DFT results

rev-vdW-DF2 predicts that monoclinic Ga2 In1 Te3 (#12) has an average electron effective mass of 0.13 mₑ.

PBEsol predicts that InGaAl5P7 (R3m) (-1% biaxial strain in the (0001) plane) has an average electron effective mass of 0.33 mₑ.

PBEsol gives tetragonal Cd1 S4 Si1 Tl2 (#121) an average electron effective mass of 0.38 mₑ.

SCAN+rVV10 predicts that monoclinic potassium tetrachloroaurate (#15) (remark: doubtful) has an average electron effective mass of 5.12 mₑ.

r2SCAN predicts that rhombohedral F6 Ir1 Y1 (#148) (remark: doubtful: it relaxed to a cell whose proportions differ from the given one's by over 8%) has an average electron effective mass of 1.64 mₑ.

r2SCAN+D3(BJ) gives monoclinic C2H6Hg2O6S2 (#15) (under 4.5 GPa) an average electron effective mass of 0.68 mₑ.

GAM gives orthorhombic nitrous oxide (#62) an average electron effective mass of 1.79 mₑ.

optPBE-vdW gives C2Cl6Zn (P21/c) (at 2 GPa) an average electron effective mass of 1.30 mₑ.

HSE06 gives orthorhombic Ge2 Se3 Sn2 Te1 (#38) an average electron effective mass of 0.23 mₑ.

r2SCAN+D3(BJ) gives triclinic C16H4Cl4P4 (#2) (remark: doubtful) an average electron effective mass of 1.49 mₑ.

r2SCAN+SOC predicts that tetragonal Li10 P2 S12 Sn1 (#105) has an average electron effective mass of 0.46 mₑ.

r2SCAN predicts that GeSiO3 (P2/c) has an average electron effective mass of 1.50 mₑ.

PBEsol+D3(BJ) predicts that monoclinic C6H9N3S2 (#4) (under 1.5 GPa) has an average electron effective mass of 1.93 mₑ.

PBEsol gives rhombohedral Bi2 Ca1 O6 Ti1 (#146) an average electron effective mass of 1.39 mₑ.

r2SCAN predicts that orthorhombic Cs1 Ga1 Te2 (#40) has an average electron effective mass of 0.76 mₑ.

mBEEF gives orthorhombic Cd1 Mg3 Na1 P3 (#25) an average electron effective mass of 0.41 mₑ.

GLLB-SC predicts that monoclinic As1 Mg2 P3 Pb2 (#5) has an average electron effective mass of 0.10 mₑ.

r2SCAN gives hexagonal N8 Pb3 Si3 (#174) an average electron effective mass of 0.26 mₑ.

r2SCAN+rVV10 predicts that hexagonal tungsten disulfide (#187) (under 1.5 GPa) has an average electron effective mass of 0.59 mₑ.

TM gives monoclinic ordered In0.4Al0.6N (#12) an average electron effective mass of 0.22 mₑ.

HSE06 predicts that rhombohedral Ca1 O8 S2 Sr1 (#148) (+1.6% uniaxial deformation along [0001], cell otherwise fixed) has an average electron effective mass of 0.49 mₑ.

PBEsol predicts that CdGa4As4Se (Cm) (remark: doubtful: it relaxed to a cell whose proportions differ from the given one's by over 8%) has an average electron effective mass of 0.02 mₑ.

HSE06 predicts that CaSiH6 (R-3) has an average electron effective mass of 0.39 mₑ.

HSE06+D3(BJ) predicts that triclinic C46H54Si2 (#2) (under 2 GPa) has an average electron effective mass of 2.52 mₑ.